Calculated properties

Crystal & Space group & Functional & Volume [Å³ per atom] \\
\hline
Pt2 Se1 Te2 & #166 & DFT-r2SCAN & 24.2 \\
wurtzite BeTe & - & DFT-r2SCAN & 22.6 \\
strontium lead oxide (Sr9Pb3O2) & #164 & DFT-r2SCAN & 31.0 \\
potassium sodium manganese oxide (K2NaMnO4) & #11 & r²SCAN+U & 16.1 \\